| Crystal | Space group | System | Theory | ΔM_tot of the cell on adding one N atom [μ_B] |
|---|---|---|---|---|
| MgCu2-type SrAl2 | No. 227 | interstitial nitrogen (N_{i}) | DFT (r2SCAN) | 0.00 |
| 6H-Ba4Ta2O9 | No. 176 | interstitial nitrogen (N_{i}) | DFT (r2SCAN) | 1 |
| rhombohedral Ba4HfO6 | No. 167 | interstitial nitrogen (N_{i}) | DFT (r2SCAN) | 1 |
| monoclinic Hf3C2O | No. 12 | interstitial nitrogen (N_{i}) | DFT (r2SCAN) | 0.00 |